First-principles data

Calculations on the (010) face of InAl4P2As3 in Cm, no. 8 (6.0 Å slab) with DFT-HSE06 yield a γ_surf of 0.9 J/m^2.
Calculations on the (110) face of TiMn2Al in Fm-3m, no. 225 (8.3 Å slab) with PET-OMat-S (machine-learned potential) yield a γ_surf of 2.1 J/m^2.